Simulation summary

Task: estimate the r²SCAN+rVV10 result for C₁₇H₁₀ClF₄N₃ (#2).
Answer: electron density-of-states effective mass 11 m_e, Nc at 300 K 9.1e+20 per cm³, energy difference between the first and second conduction bands 0.00 eV, hole mass 15 m_e, m*_DOS,h 11 m_e and effective density of states in the valence band at 300 K 9.2e+20 per cm³

Q: What does r²SCAN+rVV10 give for RbHg₂InTe₄ (#23)?
A: The electron density-of-states effective mass is 0.28 m_e, the Nc at 300 K is 3.8e+18 per cm³, the energy difference between the first and second conduction bands is 1.63 eV, the hole mass is 1.8 m_e, the m*_DOS,h is 2.0 m_e and the effective density of states in the valence band at 300 K is 7e+19 per cm³.

Q: What does r²SCAN+rVV10 give for Fr2NaAcBr6 (Fm-3m)?
A: The electron density-of-states effective mass is 0.33 m_e, the Nc at 300 K is 4.8e+18 per cm³, the energy difference between the first and second conduction bands is 0.51 eV, the hole mass is 2.1 m_e, the m*_DOS,h is 8.2 m_e and the effective density of states in the valence band at 300 K is 5.9e+20 per cm³.

Task: estimate the r²SCAN+U result for NiPO₄ (#33).
Answer: electron density-of-states effective mass 13 m_e, Nc at 300 K 1.1e+21 per cm³, ΔE to next CB (same spin) 0.00 eV, hole mass 12 m_e, m*_DOS,h 8.5 m_e and effective density of states in the valence band at 300 K 6.2e+20 per cm³

Task: estimate the r²SCAN+rVV10 result for P (#38).
Answer: electron density-of-states effective mass 0.68 m_e, Nc at 300 K 1.4e+19 per cm³, energy difference between the first and second conduction bands 0.39 eV, hole mass 0.78 m_e, m*_DOS,h 1.5 m_e and effective density of states in the valence band at 300 K 4.6e+19 per cm³
Experiment gives P (black phosphorus, Cmce) a hole mass of 0.436 m_e (single crystal, cyclotron mass, field perpendicular to ab plane, 10.4 meV, cyclotron resonance).

Task: estimate the DFT (r2SCAN) result for CaTeO₃ (#62).
Answer: electron density-of-states effective mass 4.9 m_e, Nc at 300 K 2.8e+20 per cm³, energy difference between the first and second conduction bands 0.00 eV, hole mass 1.5 m_e, m*_DOS,h 2.1 m_e and effective density of states in the valence band at 300 K 7.8e+19 per cm³

Q: What does r²SCAN+rVV10 give for K₃Sc₂USe₆ (#12)?
A: The electron density-of-states effective mass is 1.1 m_e, the Nc at 300 K is 3.1e+19 per cm³, the ΔE to next CB (same spin) is 0.02 eV, the hole mass is 20 m_e, the m*_DOS,h is 15 m_e and the effective density of states in the valence band at 300 K is 1.5e+21 per cm³.

Task: estimate the r²SCAN+rVV10 result for Ba₂SrAs₂ (#14).
Answer: electron density-of-states effective mass 1.9 m_e, Nc at 300 K 6.5e+19 per cm³, energy difference between the first and second conduction bands 0.00 eV, hole mass 1.8 m_e, m*_DOS,h 1.9 m_e and effective density of states in the valence band at 300 K 6.8e+19 per cm³

Q: What does r²SCAN+rVV10 give for TlInNpCl₆ (#102)?
A: The electron density-of-states effective mass is 18 m_e, the Nc at 300 K is 1.9e+21 per cm³, the ΔE to next CB (same spin) is 0.00 eV, the hole mass is 1.4 m_e, the m*_DOS,h is 1.3 m_e and the effective density of states in the valence band at 300 K is 3.9e+19 per cm³.

Q: What does DFT (r2SCAN) give for Ba₄CeZr₃O₁₂ (#229)?
A: The electron density-of-states effective mass is 17 m_e, the Nc at 300 K is 1.8e+21 per cm³, the energy difference between the first and second conduction bands is 0.30 eV, the hole mass is 2.4 m_e, the m*_DOS,h is 14 m_e and the effective density of states in the valence band at 300 K is 1.4e+21 per cm³.

Task: estimate the r²SCAN+rVV10 result for Tl₂Ag₂HfSe₄ (#12).
Answer: electron density-of-states effective mass 0.51 m_e, Nc at 300 K 9.1e+18 per cm³, energy difference between the first and second conduction bands 0.51 eV, hole mass 0.70 m_e, m*_DOS,h 1.3 m_e and effective density of states in the valence band at 300 K 3.8e+19 per cm³

Task: estimate the DFT (r2SCAN) result for KNa₂ZnF₅ (#71).
Answer: electron density-of-states effective mass 0.55 m_e, Nc at 300 K 1e+19 per cm³, energy difference between the first and second conduction bands 3.70 eV, hole mass 2.2 m_e, m*_DOS,h 7.0 m_e and effective density of states in the valence band at 300 K 4.7e+20 per cm³